According to transition-state theory on ωB97M-V//r2SCAN+rVV10, tricarbonyl(trimethylenemethane)ruthenium adsorbed on hydroxylated monoclinic HfO2(-111) slab with a terminal OH density of 2.3 nm⁻² and a bridging OH density of 2.3 nm⁻² (slab cell with a surface area of 1.31 nm²) (remark: not checked against measurements) has an activation energy of non-dissociative desorption at 250 °C (Arrhenius) of 0.84 eV, a base-10 logarithm of the rate constant for desorption of the intact molecule in s⁻¹ at 150 °C of 7.8, a base-10 logarithm of the rate constant for desorption of the intact molecule in s⁻¹ at 250 °C of 9.7, a base-10 logarithm of the rate constant for desorption of the intact molecule in s⁻¹ at 350 °C of 11.0 and a base-10 logarithm of the rate constant for desorption of the intact molecule in s⁻¹ at 450 °C of 11.9.